- Rh2Ag3AuZn6 [I4mm, no. 107]: AM05 (remark: doubtful: it includes the strain energy of another functional's geometry) energy of mixing from RhAu2Zn3 and RhAg2Zn3 in the P4/mmm structure -6.744 meV/atom